Relaxed structures from a DFT study of Ar on W's site at the 1/2⟨111⟩ 71° mixed dislocation in W (Im-3m)

They can include metastable forms and reference structures, such as a clean host or a free molecule. Learned potentials proposed many of the starting structures, and made any amorphous part.

The defect in the dipole's cell (ArW608), relaxed in PBEsol with the first 420 atoms held:
609
Lattice="37.532 0 -0.4553 1.2473 31.2353 0.4388 0 0 8.1959" pbc="T T T"
W 36.922 8.81 -0.157
W 33.022 10.916 -0.154
W 36.726 13.341 -0.213
W 21.42 4.219 -0.142
W 37.208 4.397 -0.07
W 25.363 6.362 -0.116
W 33.159 6.452 -0.11
W 17.566 6.561 -0.118
W 29.231 8.595 -0.12
W 21.526 8.669 -0.101
W 25.385 10.83 -0.106
W 17.797 11.057 -0.054
W 29.192 13.066 -0.135
W 21.614 13.177 -0.065
W 37.399 0.061 0.01
W 13.908 8.953 -0.039
W 6.756 9.249 0.12
W 10.371 11.446 0.058
W 6.653 13.708 0.131
W 2.994 11.273 0.212
W 3.523 6.744 0.343
W 3.838 2.419 0.469
W 7.911 0.322 0.568
W 7.907 4.784 0.565
W 15.943 0.062 0.672
W 11.978 2.424 0.666
W 35.546 11.012 0.735
W 35.432 15.554 0.689
W 31.907 4.207 0.823
W 16.131 4.413 0.751
W 27.957 6.356 0.797
W 20.171 6.474 0.792
W 35.771 6.537 0.798
W 12.288 6.76 0.789
W 24.091 8.611 0.802
W 31.803 8.641 0.783
W 16.423 8.842 0.838
W 27.934 10.818 0.79
W 20.313 10.959 0.836
W 24.13 13.098 0.822
W 31.718 13.124 0.751
W 35.968 2.169 0.872
W 12.826 11.303 0.92
W 16.62 13.393 0.892
W 20.399 15.504 0.876
W 16.709 17.959 0.935
W 9.076 9.259 1.008
W 9.16 13.718 0.997
W 12.926 15.843 0.955
W 9.161 18.182 1.005
W 5.337 20.39 1.029
W 12.977 20.359 0.983
W 1.452 22.523 1.033
W 16.852 22.491 0.982
W 9.16 22.655 1.008
W 13.052 24.835 1.013
W 5.264 24.85 1.003
W 1.271 26.945 0.972
W 17.036 26.93 1.043
W 9.16 27.111 1.008
W 5.193 29.272 0.968
W 13.122 29.267 1.047
W 5.451 11.428 1.072
W 1.678 13.475 1.123
W 5.385 15.907 1.051
W 1.591 18.018 1.079
W 1.912 8.925 1.174
W 2.36 4.516 1.311
W 6.277 6.861 1.318
W 2.561 0.18 1.399
W 6.558 2.53 1.437
W 10.575 0.283 1.526
W 37.806 20.226 1.523
W 14.682 2.297 1.61
W 10.719 4.663 1.593
W 34.229 13.221 1.635
W 37.92 15.684 1.569
W 18.784 4.309 1.671
W 34.549 4.293 1.742
W 22.768 6.404 1.702
W 30.556 6.389 1.712
W 14.949 6.658 1.708
W 26.66 8.584 1.707
W 18.968 8.748 1.732
W 34.368 8.715 1.682
W 30.483 10.849 1.685
W 22.843 10.88 1.731
W 26.659 13.057 1.709
W 11.452 9.096 1.848
W 15.3 11.17 1.795
W 19.111 13.28 1.779
W 22.894 15.396 1.759
W 15.421 15.735 1.838
W 19.2 17.846 1.822
W 7.911 11.514 1.931
W 11.654 13.638 1.864
W 7.902 15.95 1.929
W 11.69 18.141 1.892
W 15.507 20.279 1.878
W 7.886 20.421 1.924
W 4.017 22.598 1.932
W 11.729 22.629 1.912
W 15.649 24.765 1.923
W 7.863 24.883 1.917
W 3.912 27.032 1.891
W 11.777 27.084 1.933
W 7.839 29.327 1.903
W 4.376 9.074 2.019
W 4.16 13.613 1.998
W 4.102 18.114 1.963
W 15.78 29.173 1.978
W 0.517 11.131 2.072
W 0.861 6.637 2.158
W 5.245 0.282 2.342
W 1.129 2.289 2.257
W 5.096 4.655 2.27
W 9.261 2.533 2.429
W 13.256 0.18 2.469
W 17.369 2.176 2.541
W 9.531 6.867 2.54
W 36.726 13.341 2.519
W 32.94 15.429 2.542
W 36.627 17.897 2.471
W 21.42 4.219 2.59
W 13.451 4.529 2.555
W 25.363 6.362 2.616
W 33.159 6.452 2.622
W 17.566 6.561 2.614
W 29.231 8.595 2.612
W 21.526 8.669 2.631
W 36.922 8.81 2.575
W 25.385 10.83 2.626
W 33.022 10.916 2.578
W 29.192 13.066 2.597
W 37.399 0.061 2.742
W 37.208 4.397 2.662
W 13.908 8.953 2.693
W 17.797 11.057 2.678
W 21.614 13.177 2.667
W 14.137 13.515 2.74
W 17.91 15.619 2.723
W 10.371 11.446 2.79
W 10.42 15.925 2.807
W 14.206 18.062 2.78
W 6.628 18.173 2.849
W 18.023 20.182 2.768
W 10.435 20.409 2.82
W 6.588 22.644 2.835
W 14.294 22.57 2.815
W 2.66 24.786 2.824
W 10.456 24.877 2.831
W 6.541 27.09 2.815
W 2.529 29.18 2.769
W 10.478 29.326 2.844
W 6.756 9.249 2.852
W 2.994 11.273 2.944
W 6.653 13.708 2.863
W 2.88 15.809 2.904
W 2.798 20.323 2.869
W 14.401 27.02 2.856
W 3.523 6.744 3.075
W 3.838 2.419 3.201
W 7.911 0.322 3.3
W 7.907 4.784 3.297
W 15.943 0.062 3.404
W 11.978 2.424 3.398
W 35.432 15.554 3.421
W 16.131 4.413 3.483
W 27.957 6.356 3.529
W 20.171 6.474 3.524
W 35.771 6.537 3.53
W 12.288 6.76 3.521
W 24.091 8.611 3.534
W 31.803 8.641 3.515
W 27.934 10.818 3.522
W 35.546 11.012 3.467
W 31.718 13.124 3.483
W 35.968 2.169 3.604
W 31.907 4.207 3.555
W 16.423 8.842 3.57
W 20.313 10.959 3.568
W 24.13 13.098 3.554
W 16.62 13.393 3.624
W 20.399 15.504 3.608
W 9.076 9.259 3.741
W 12.826 11.303 3.652
W 9.16 13.718 3.729
W 12.926 15.843 3.687
W 16.709 17.959 3.667
W 9.161 18.182 3.737
W 12.977 20.359 3.715
W 16.852 22.491 3.714
W 9.16 22.655 3.74
W 13.052 24.835 3.745
W 5.264 24.85 3.735
W 1.271 26.945 3.704
W 9.16 27.111 3.74
W 5.193 29.272 3.7
W 5.451 11.428 3.804
W 5.385 15.907 3.783
W 1.591 18.018 3.811
W 5.337 20.39 3.761
W 1.452 22.523 3.765
W 17.036 26.93 3.775
W 13.122 29.267 3.779
W 1.912 8.925 3.906
W 1.678 13.475 3.855
W 2.36 4.516 4.043
W 6.277 6.861 4.05
W 2.561 0.18 4.131
W 6.558 2.53 4.169
W 10.576 0.283 4.258
W 14.682 2.297 4.342
W 10.719 4.663 4.325
W 37.92 15.684 4.301
W 37.806 20.226 4.255
W 18.784 4.309 4.403
W 22.768 6.404 4.434
W 30.556 6.389 4.444
W 14.949 6.658 4.44
W 26.66 8.584 4.439
W 34.368 8.715 4.414
W 30.483 10.849 4.417
W 26.659 13.057 4.441
W 34.229 13.221 4.367
W 34.549 4.293 4.474
W 18.968 8.748 4.464
W 22.843 10.88 4.463
W 15.3 11.17 4.526
W 19.111 13.28 4.511
W 22.894 15.396 4.491
W 11.452 9.096 4.58
W 11.655 13.638 4.596
W 15.421 15.735 4.57
W 19.2 17.846 4.554
W 11.69 18.141 4.624
W 15.507 20.279 4.61
W 11.729 22.629 4.644
W 7.863 24.883 4.649
W 3.912 27.032 4.623
W 7.839 29.327 4.635
W 7.911 11.514 4.663
W 4.16 13.613 4.73
W 7.902 15.95 4.661
W 4.102 18.114 4.695
W 7.886 20.421 4.656
W 4.017 22.598 4.664
W 15.649 24.765 4.655
W 11.777 27.084 4.665
W 15.78 29.173 4.71
W 4.376 9.074 4.751
W 0.517 11.131 4.804
W 0.861 6.637 4.89
W 1.129 2.289 4.989
W 5.096 4.655 5.002
W 5.245 0.282 5.074
W 13.256 0.18 5.201
W 9.261 2.533 5.161
W 36.627 17.897 5.203
W 17.369 2.176 5.273
W 21.42 4.219 5.322
W 13.451 4.529 5.287
W 25.363 6.362 5.348
W 17.566 6.561 5.346
W 9.53 6.866 5.272
W 29.231 8.595 5.344
W 36.922 8.81 5.307
W 33.022 10.916 5.31
W 29.192 13.066 5.329
W 36.726 13.341 5.251
W 32.94 15.429 5.274
W 37.207 4.397 5.394
W 33.159 6.452 5.354
W 21.526 8.669 5.363
W 13.908 8.953 5.425
W 25.385 10.83 5.358
W 17.797 11.057 5.41
W 21.614 13.177 5.399
W 37.399 0.061 5.474
W 10.371 11.446 5.522
W 14.137 13.515 5.472
W 17.91 15.619 5.455
W 10.42 15.925 5.539
W 14.206 18.062 5.511
W 18.023 20.182 5.5
W 14.294 22.57 5.547
W 6.541 27.09 5.547
W 2.529 29.18 5.501
W 6.756 9.249 5.584
W 6.653 13.708 5.595
W 2.88 15.809 5.636
W 6.628 18.173 5.581
W 2.798 20.323 5.601
W 10.435 20.409 5.552
W 6.588 22.644 5.567
W 2.66 24.786 5.556
W 10.456 24.877 5.563
W 14.401 27.02 5.588
W 10.478 29.326 5.576
W 2.994 11.273 5.676
W 3.523 6.744 5.807
W 3.838 2.419 5.933
W 7.911 0.322 6.032
W 7.907 4.784 6.029
W 15.943 0.062 6.136
W 11.978 2.424 6.13
W 16.131 4.413 6.215
W 31.803 8.641 6.246
W 35.546 11.012 6.199
W 31.718 13.124 6.215
W 35.432 15.554 6.153
W 35.968 2.169 6.336
W 31.907 4.207 6.287
W 27.957 6.356 6.261
W 20.171 6.474 6.256
W 35.771 6.537 6.262
W 12.288 6.76 6.253
W 24.091 8.611 6.266
W 16.423 8.842 6.302
W 27.934 10.818 6.254
W 20.313 10.959 6.3
W 24.13 13.098 6.286
W 20.399 15.504 6.34
W 12.826 11.303 6.384
W 16.62 13.393 6.356
W 12.926 15.843 6.419
W 16.709 17.959 6.399
W 12.977 20.359 6.447
W 16.852 22.491 6.446
W 1.271 26.945 6.436
W 5.193 29.272 6.432
W 9.076 9.26 6.472
W 5.451 11.428 6.536
W 9.16 13.718 6.46
W 5.385 15.907 6.515
W 1.591 18.018 6.543
W 9.161 18.182 6.469
W 5.337 20.39 6.493
W 1.452 22.523 6.497
W 9.16 22.655 6.472
W 13.052 24.835 6.477
W 5.264 24.85 6.467
W 17.036 26.93 6.507
W 9.16 27.111 6.472
W 13.122 29.267 6.511
W 1.912 8.925 6.638
W 1.678 13.475 6.587
W 2.36 4.516 6.775
W 6.277 6.861 6.782
W 2.561 0.18 6.863
W 6.558 2.53 6.901
W 10.575 0.283 6.99
W 37.92 15.684 7.033
W 37.806 20.226 6.987
W 14.682 2.297 7.074
W 18.784 4.309 7.135
W 10.719 4.663 7.057
W 34.368 8.715 7.146
W 30.483 10.849 7.149
W 34.229 13.221 7.099
W 34.549 4.293 7.206
W 22.768 6.404 7.166
W 30.556 6.389 7.176
W 14.949 6.658 7.172
W 26.66 8.584 7.171
W 18.968 8.748 7.196
W 22.843 10.88 7.195
W 26.659 13.057 7.173
W 19.111 13.28 7.243
W 22.894 15.396 7.223
W 11.452 9.096 7.312
W 15.3 11.17 7.259
W 11.654 13.638 7.328
W 15.421 15.735 7.302
W 19.2 17.846 7.286
W 15.507 20.279 7.342
W 7.911 11.514 7.395
W 7.902 15.95 7.393
W 4.102 18.114 7.427
W 11.69 18.141 7.356
W 7.886 20.421 7.388
W 4.017 22.598 7.396
W 11.729 22.629 7.376
W 15.649 24.765 7.387
W 7.863 24.883 7.381
W 3.912 27.032 7.355
W 11.777 27.084 7.397
W 15.78 29.173 7.442
W 7.839 29.327 7.367
W 4.376 9.074 7.483
W 0.517 11.131 7.536
W 4.16 13.613 7.462
W 0.861 6.637 7.622
W 1.129 2.289 7.721
W 5.096 4.655 7.734
W 5.245 0.282 7.806
W 13.256 0.18 7.933
W 9.261 2.532 7.893
W 36.627 17.897 7.935
W 17.369 2.176 8.005
W 13.451 4.529 8.019
W 9.531 6.866 8.004
W 32.94 15.429 8.006
W 14.137 13.515 8.204
W 17.91 15.619 8.187
W 14.206 18.062 8.244
W 18.023 20.182 8.232
W 2.529 29.18 8.234
W 10.42 15.925 8.271
W 6.628 18.173 8.313
W 2.798 20.323 8.333
W 10.435 20.409 8.284
W 6.588 22.644 8.299
W 14.294 22.57 8.279
W 2.66 24.786 8.288
W 10.456 24.877 8.295
W 14.401 27.02 8.32
W 6.541 27.09 8.279
W 10.478 29.326 8.308
W 2.88 15.809 8.368
W 25.346 1.895 -0.135
W 33.29 2.062 -0.052
W 29.277 4.145 -0.1
W 25.836 24.272 0.066
W 22.3 26.723 0.145
W 22.557 31.067 0.235
W 26.534 28.676 0.274
W 30.58 30.946 0.386
W 30.848 26.588 0.494
W 34.715 28.965 0.467
W 35.31 20.1 0.643
W 35.014 24.6 0.571
W 20.039 2.071 0.732
W 31.659 17.628 0.717
W 31.484 22.144 0.689
W 27.979 1.899 0.815
W 24.046 4.152 0.779
W 27.919 15.293 0.785
W 24.168 17.603 0.85
W 27.911 19.744 0.782
W 20.513 20.062 0.92
W 24.338 22.133 0.879
W 20.817 24.577 0.997
W 24.983 26.606 1.095
W 21.111 28.959 1.095
W 25.249 30.933 1.17
W 29.28 28.683 1.285
W 33.267 31.068 1.324
W 33.512 26.734 1.421
W 37.395 29.078 1.39
W 33.939 22.305 1.541
W 29.83 24.319 1.548
W 37.598 24.7 1.463
W 34.143 17.759 1.593
W 30.374 19.82 1.644
W 22.701 1.97 1.662
W 26.66 4.121 1.706
W 30.434 15.333 1.663
W 26.662 17.53 1.715
W 26.744 22.005 1.695
W 30.624 1.967 1.75
W 22.987 19.929 1.795
W 19.383 22.39 1.874
W 23.413 24.469 1.914
W 19.662 26.836 1.953
W 23.799 28.827 2.031
W 19.871 31.186 2.038
W 27.915 30.896 2.15
W 27.94 26.444 2.252
W 36.17 26.852 2.34
W 32.017 28.836 2.269
W 35.959 31.185 2.254
W 36.447 22.421 2.42
W 32.388 24.484 2.404
W 32.834 19.959 2.503
W 25.341 1.901 2.595
W 29.276 4.145 2.633
W 25.402 15.316 2.639
W 29.166 17.539 2.584
W 29.07 22.003 2.602
W 33.29 2.063 2.68
W 21.684 17.722 2.704
W 25.447 19.805 2.653
W 21.886 22.276 2.755
W 26.15 24.373 2.803
W 18.238 24.677 2.83
W 22.314 26.721 2.875
W 18.441 29.071 2.901
W 26.543 28.684 2.988
W 22.556 31.071 2.966
W 30.575 30.943 3.116
W 30.813 26.607 3.218
W 34.715 28.965 3.197
W 35.009 24.602 3.297
W 31.658 17.628 3.449
W 35.31 20.102 3.374
W 31.467 22.167 3.42
W 27.981 1.899 3.549
W 20.04 2.07 3.465
W 24.046 4.152 3.512
W 27.919 15.294 3.517
W 27.911 19.741 3.515
W 24.169 17.604 3.581
W 24.35 22.148 3.606
W 20.514 20.064 3.651
W 20.819 24.581 3.728
W 25.011 26.6 3.808
W 21.113 28.958 3.827
W 25.244 30.943 3.908
W 29.276 28.687 4.037
W 37.394 29.078 4.123
W 33.267 31.071 4.058
W 29.677 24.38 4.225
W 37.597 24.7 4.194
W 33.513 26.734 4.151
W 34.142 17.76 4.324
W 33.936 22.303 4.271
W 22.7 1.971 4.395
W 26.661 4.12 4.438
W 30.435 15.334 4.395
W 26.662 17.53 4.448
W 30.374 19.822 4.376
W 26.744 21.992 4.427
W 30.624 1.965 4.483
W 22.989 19.931 4.525
W 19.381 22.389 4.604
W 23.438 24.468 4.621
W 19.662 26.837 4.684
W 27.883 26.444 4.776
W 23.807 28.831 4.755
W 19.871 31.185 4.77
W 27.902 30.897 4.873
W 32.024 28.833 4.993
W 35.959 31.186 4.985
W 36.446 22.422 5.15
W 32.413 24.485 5.113
W 36.171 26.851 5.071
W 32.835 19.957 5.233
W 25.343 1.9 5.33
W 29.166 17.539 5.316
W 29.069 22.017 5.336
W 33.291 2.064 5.413
W 29.277 4.146 5.365
W 25.402 15.316 5.371
W 21.684 17.721 5.436
W 25.447 19.803 5.386
W 21.883 22.278 5.484
W 25.994 24.309 5.48
W 18.237 24.677 5.561
W 22.316 26.722 5.604
W 18.44 29.071 5.633
W 26.54 28.681 5.74
W 22.556 31.068 5.699
W 30.841 26.614 5.931
W 34.718 28.966 5.929
W 30.57 30.934 5.853
W 35.012 24.599 6.028
W 35.312 20.099 6.106
W 31.48 22.153 6.147
W 20.04 2.07 6.197
W 24.046 4.151 6.244
W 27.919 15.292 6.249
W 31.659 17.627 6.181
W 27.91 19.743 6.248
W 27.976 1.893 6.28
W 24.168 17.604 6.313
W 24.334 22.126 6.337
W 20.515 20.063 6.382
W 20.814 24.579 6.454
W 24.975 26.58 6.532
W 21.114 28.958 6.558
W 25.238 30.946 6.637
W 29.285 28.678 6.75
W 33.266 31.067 6.789
W 37.599 24.7 6.926
W 33.527 26.735 6.88
W 37.395 29.078 6.855
W 33.944 22.301 7.003
W 29.987 24.284 6.962
W 22.702 1.968 7.128
W 30.434 15.334 7.127
W 34.143 17.759 7.057
W 30.37 19.823 7.109
W 30.622 1.964 7.213
W 26.66 4.12 7.17
W 26.661 17.53 7.18
W 26.733 22.003 7.163
W 22.988 19.93 7.259
W 19.379 22.39 7.337
W 23.385 24.462 7.362
W 19.661 26.836 7.417
W 23.806 28.824 7.491
W 19.871 31.185 7.501
Ar 27.909 25.62 7.61
W 27.909 30.881 7.61
W 32.017 28.829 7.73
W 35.959 31.185 7.718
W 36.172 26.85 7.804
W 36.449 22.422 7.883
W 32.44 24.478 7.86
W 29.167 17.538 8.047
W 32.834 19.958 7.965
W 25.402 15.317 8.103
W 25.451 19.806 8.117
W 29.081 22.015 8.063
W 21.684 17.721 8.167
W 21.879 22.274 8.218
W 18.236 24.677 8.293
W 18.44 29.071 8.365
